Simulation summary

| crystal | space group | system | theory | remark | isotropic ¹⁷O hyperfine coupling a [MHz] | axial ¹⁷O hyperfine coupling b (A∥ = a + 2b) [MHz] | quadrupole coupling eQVzz/h of ¹⁷O [MHz] | net spin on the atom (in its Voronoi cell) [electrons] |
|---|---|---|---|---|---|---|---|---|
| α-quartz SiO2 | - | F_i-P_Si associate, charge +1, spin 1/2, about C1 symmetry, nucleus: O with 2 Si at 1.60 to 1.61 Å, 2.58 Å from the atom with the most spin | PBEsol on HSE06 geometries | HSE06, which gave the structure, may spread the hole too far | -6.18 | -7.46 | -4.84 | 0.045 |
| baddeleyite-type HfO2 | - | v_O-La_Hf associate, charge +2, spin 1/2, on the O site with 3 Hf at a mean 2.08 Å, about C1 symmetry, nucleus: O with 2 Hf at 1.98 to 2.17 Å and 1 La at 2.40 Å, 2.39 Å from the atom with the most spin | DD-PBE0 on HSE06 geometries | - | -38.7 | -40.1 | -4.18 | 0.245 |
| alpha-Al2O3 | R-3c | interstitial O, charge +1, spin 1/2, about C1 symmetry, nucleus: O with 4 Al at 1.87 to 2.03 Å, 3.47 Å from the atom with the most spin | PBEsol on HSE06 geometries | - | -5.69 | -4.80 | 2.17 | 0.028 |